First-principles data

- MgSc5P6 in C2/m: r2SCAN avg. Bader charge (Sc) 1.72 e, avg. Bader charge (Mg) 1.68 e, avg. Bader charge (P) -1.71 e
- Rh2PdSi2 in P4/mbm: r2SCAN avg. Bader charge (Rh) -0.77 e, avg. Bader charge (Pd) -0.19 e, avg. Bader charge (Si) 0.87 e
- Mo2InAgO8 in P-3m1: r2SCAN avg. Bader charge (Ag) 0.76 e, avg. Bader charge (In) 2.13 e, avg. Bader charge (Mo) 2.75 e, avg. Bader charge (O) -1.05 e
- CuMgTi(PO4)3 in R3c: r2SCAN avg. Bader charge (Cu) 1.62 e, avg. Bader charge (Mg) 1.80 e, avg. Bader charge (Ti) 2.44 e, avg. Bader charge (P) 3.90 e, avg. Bader charge (O) -1.46 e
- AuPd2Ca5 in I4/mcm: r2SCAN avg. Bader charge (Ca) 1.27 e, avg. Bader charge (Pd) -1.88 e, avg. Bader charge (Au) -2.49 e
- TiCoSe4 in P2/m: r2SCAN+rVV10 avg. Bader charge (Co) 0.57 e, avg. Bader charge (Ti) 1.68 e, avg. Bader charge (Se) -0.56 e
- AuPtPd4 in P4/mmm: r2SCAN avg. Bader charge (Pd) 0.05 e, avg. Bader charge (Pt) -0.12 e, avg. Bader charge (Au) -0.08 e
- Ni3AsP in P21/c: r2SCAN avg. Bader charge (Ni) 0.17 e, avg. Bader charge (As) -0.16 e, avg. Bader charge (P) -0.34 e
- Sc2(SeO3)3·3H2O in R3c: r2SCAN avg. Bader charge (Sc) 2.18 e, avg. Bader charge (H) 0.64 e, avg. Bader charge (Se) 2.11 e, avg. Bader charge (O) -1.21 e
- CoHoB5O10 in P21/c: r2SCAN+U avg. Bader charge (Ho) 2.31 e, avg. Bader charge (Co) 1.46 e, avg. Bader charge (B) 2.43 e, avg. Bader charge (O) -1.59 e
- SnAg4Sb in P4mm: r2SCAN avg. Bader charge (Ag) -0.08 e, avg. Bader charge (Sn) 0.30 e, avg. Bader charge (Sb) 0.01 e
- SnIr6Sc5 in Immm: r2SCAN avg. Bader charge (Sc) 1.64 e, avg. Bader charge (Ir) -1.49 e, avg. Bader charge (Sn) 0.74 e
- Al2Cu in I4/mmm: r2SCAN avg. Bader charge (Cu) -1.12 e, avg. Bader charge (Al) 0.56 e
- Cu2Pt7Ca3 in R-3m: r2SCAN avg. Bader charge (Ca) 1.45 e, avg. Bader charge (Pt) -0.67 e, avg. Bader charge (Cu) 0.18 e
- Ga4CdP4S in R3m: r2SCAN avg. Bader charge (Cd) 0.81 e, avg. Bader charge (Ga) 0.94 e, avg. Bader charge (P) -0.90 e, avg. Bader charge (S) -0.95 e
- PdCoCuO4 in Imma: r2SCAN+U avg. Bader charge (Cu) 0.88 e, avg. Bader charge (Co) 1.50 e, avg. Bader charge (Pd) 1.41 e, avg. Bader charge (O) -0.95 e
- Sn2AgMg8 in C2/m: r2SCAN avg. Bader charge (Mg) 1.32 e, avg. Bader charge (Ag) -4.23 e, avg. Bader charge (Sn) -3.16 e
- Ga3SiCN3 in Pm: r2SCAN avg. Bader charge (Ga) 1.59 e, avg. Bader charge (Si) 3.01 e, avg. Bader charge (C) -2.32 e, avg. Bader charge (N) -1.82 e
- ScPS in P4/nmm: r2SCAN avg. Bader charge (Sc) 1.78 e, avg. Bader charge (P) -0.54 e, avg. Bader charge (S) -1.23 e
- WV3 in Immm: r2SCAN avg. Bader charge (V) 0.41 e, avg. Bader charge (W) -1.24 e
- TiRaO3 in Pm-3m: r2SCAN avg. Bader charge (Ra) 1.61 e, avg. Bader charge (Ti) 2.31 e, avg. Bader charge (O) -1.31 e
- CaLiOCl in P63mc: r2SCAN avg. Bader charge (Li) 0.89 e, avg. Bader charge (Ca) 1.55 e, avg. Bader charge (O) -1.55 e, avg. Bader charge (Cl) -0.89 e
- CuAlHfS4 in Imma: r2SCAN avg. Bader charge (Cu) 0.60 e, avg. Bader charge (Al) 2.35 e, avg. Bader charge (Hf) 2.25 e, avg. Bader charge (S) -1.30 e
- CuNi5Ge3 in P63/mcm: r2SCAN avg. Bader charge (Ni) -0.09 e, avg. Bader charge (Cu) 0.10 e, avg. Bader charge (Ge) 0.12 e
- Nd2B5 in C2/c: r2SCAN avg. Bader charge (Nd) 1.41 e, avg. Bader charge (B) -0.56 e
- Cr4GaZnSe8 in F-43m: r2SCAN avg. Bader charge (Zn) 0.82 e, avg. Bader charge (Ga) 1.01 e, avg. Bader charge (Cr) 1.25 e, avg. Bader charge (Se) -0.86 e
- Bi8Ni3Sr4 in P-4m2: r2SCAN+rVV10 avg. Bader charge (Sr) 1.37 e, avg. Bader charge (Ni) -0.33 e, avg. Bader charge (Bi) -0.56 e
- RuAg2Sr2O6 in C2/m: r2SCAN avg. Bader charge (Ag) 0.57 e, avg. Bader charge (Sr) 1.62 e, avg. Bader charge (Ru) 2.22 e, avg. Bader charge (O) -1.10 e
- GaAuZr2 in P4/mmm: r2SCAN avg. Bader charge (Zr) 1.19 e, avg. Bader charge (Au) -1.30 e, avg. Bader charge (Ga) -1.07 e
- Hf4PdGa in P4/mcc: r2SCAN avg. Bader charge (Hf) 0.80 e, avg. Bader charge (Pd) -1.64 e, avg. Bader charge (Ga) -1.58 e
- Co11Lu3B4 in P6/mmm: r2SCAN avg. Bader charge (Lu) 1.62 e, avg. Bader charge (Co) -0.26 e, avg. Bader charge (B) -0.49 e
- AlRhPt2 in Fmmm: r2SCAN avg. Bader charge (Pt) -0.87 e, avg. Bader charge (Rh) -0.46 e, avg. Bader charge (Al) 2.20 e